- Ba(BF₄)₃ (No. 176): r2SCAN meta-GGA Ba-site Vzz -2.96 ×10²¹ V/m², Ba quadrupolar asymmetry parameter ηQ 0.00, magnitude of the Ba quadrupole coupling constant 16.9 MHz, highest-frequency Ba NQR line 8.45 MHz, B-site Vzz -0.20 ×10²¹ V/m², B quadrupolar asymmetry parameter ηQ 0.59
- Rb3YSb2Se6 (C2/m): r2SCAN+rVV10 Y-site Vzz 2.26 ×10²¹ V/m², Y quadrupolar asymmetry parameter ηQ 0.04, Sb-site Vzz -1.16 ×10²¹ V/m², Sb quadrupolar asymmetry parameter ηQ 0.01, magnitude of the Sb quadrupole coupling constant 15.2 MHz, highest-frequency Sb NQR line 4.57 MHz
- Zr₂Mo₃Mn (No. 166): r2SCAN meta-GGA Zr-site Vzz -2.71 ×10²¹ V/m², Zr quadrupolar asymmetry parameter ηQ 0.00, magnitude of the Zr quadrupole coupling constant 11.5 MHz, highest-frequency Zr NQR line 3.46 MHz, Mo-site Vzz -3.72 ×10²¹ V/m², Mo quadrupolar asymmetry parameter ηQ 0.62
- Co₂₅Ni₄ (No. 217): r2SCAN meta-GGA Ni-site Vzz -0.46 ×10²¹ V/m², Ni quadrupolar asymmetry parameter ηQ 0.00, magnitude of the Ni quadrupole coupling constant 1.79 MHz, highest-frequency Ni NQR line 0.896 MHz
- TlIn₂GaSe₄ (No. 23): r2SCAN+rVV10 Tl-site Vzz 3.21 ×10²¹ V/m², Tl quadrupolar asymmetry parameter ηQ 0.76, Ga-site Vzz -0.97 ×10²¹ V/m², Ga quadrupolar asymmetry parameter ηQ 0.16, magnitude of the Ga quadrupole coupling constant 4.03 MHz, highest-frequency Ga NQR line 2.02 MHz
- La₂OS₂ (No. 14): r2SCAN meta-GGA O-site Vzz -0.72 ×10²¹ V/m², O quadrupolar asymmetry parameter ηQ 0.33, magnitude of the O quadrupole coupling constant 0.448 MHz, highest-frequency O NQR line 0.132 MHz
- Cs₂AgAlSb₂ (No. 72): r2SCAN+rVV10 Al-site Vzz -0.57 ×10²¹ V/m², Al quadrupolar asymmetry parameter ηQ 0.47, magnitude of the Al quadrupole coupling constant 2.01 MHz, highest-frequency Al NQR line 0.580 MHz, Sb-site Vzz -4.09 ×10²¹ V/m², Sb quadrupolar asymmetry parameter ηQ 0.94
- Sr₂CrO₄ (No. 33): r2SCAN+U Cr-site Vzz 2.18 ×10²¹ V/m², Cr quadrupolar asymmetry parameter ηQ 0.67, magnitude of the Cr quadrupole coupling constant 7.92 MHz, highest-frequency Cr NQR line 4.25 MHz